## Y3RhPd2 [Cmmm, no. 65]
r2SCAN results
bulk modulus B: 102 GPa

## NaRhSe2 [P-3m1, no. 164]
r2SCAN results
bulk modulus B: 62 GPa

## Co2MnGe [P4/mmm]
r2SCAN results
bulk modulus B: 208 GPa

## Ba6SrZr(BO3)6 [R-3, no. 148]
r2SCAN results
bulk modulus B: 70 GPa

## YZn10Ga2 [Fmmm, no. 69]
r2SCAN results
bulk modulus B: 87 GPa

## Sc3ZrAu4 [R-3m, no. 166]
r2SCAN results
bulk modulus B: 120 GPa

## Rb3NaMo2O8 [P-3m1]
r2SCAN results
bulk modulus B: 29 GPa

## Y2Fe3CoSi4 [P-4m2, no. 115]
r2SCAN results
bulk modulus B: 125 GPa

## BaCa(HPO4)2 [P21/c, no. 14]
r2SCAN results
bulk modulus B: 65 GPa

## ZrTiSb [I4/mmm, no. 139]
r2SCAN results
bulk modulus B: 119 GPa

## CaPbO3 [Pnma, no. 62]
r2SCAN results
bulk modulus B: 130 GPa

## AgInP2O7 [P21/c, no. 14]
r2SCAN results
bulk modulus B: 79 GPa